First-principles data

crystal, space group, system, theory, remark, result, experimental value
monoclinic CsBiN, "C2/m, monoclinic", "(1 1 0) facet, d_slab = 9.2 Å", r2SCAN+SOC, doubtful, electronic density of states near the Fermi level (within about 0.2 eV) 0.486 states/eV per atom, -
tetragonal V3Mo4, "I4/mmm, tetragonal", -, MACE-MPA-0 (machine-learned potential), -, Voigt–Reuss–Hill shear modulus 77.82 GPa; VRH-averaged elastic modulus E 213.6 GPa; c11 467.7 GPa; c12 179.1 GPa; c13 184.9 GPa; c33 476.7 GPa, -
MoOBr4, I4, "Cl substituting for O, 1 in 5", HSE06, doubtful: it includes the strain energy of another functional's geometry, substitution energy 2.21 eV, -
monoclinic MgZn3SSe3, "Cm, monoclinic", "(0 1 0) facet, d_slab = 10.0 Å", r2SCAN, -, surface formation energy 0.44 J m⁻², -
rhombohedral SnZrCl6, "R-3, rhombohedral", "aluminum replacing tin, site fraction 1/4", LAK, doubtful: it includes the strain energy of another functional's geometry, substitution energy -0.20 eV, -
orthorhombic Pb3SeTe2, "Immm, orthorhombic", "(0 0 1) facet, d_slab = 20.1 Å", LDA, doubtful: it includes the strain energy of another functional's geometry, surface formation energy 0.48 J m⁻², -
fluorite-type PtIn2, -, "cobalt replacing indium, site fraction 1/16", PBEsol, -, electronic density of states near the Fermi level (within about 0.4 eV) 0.479 states/eV per atom; spin polarisation of the electronic states near the Fermi level -20.92 %; net spin magnetisation per cell 0.940 μ_B; largest atomic spin magnetic moment 1.585 μ_B, -
orthorhombic scandium(III) selenide, "Fddd, orthorhombic", "(0 0 1) facet, d_slab = 5.7 Å", HSE06, -, calculated bandgap energy 2.17 eV, bulk Sc2Se3 (Fddd): band gap = 2.13 eV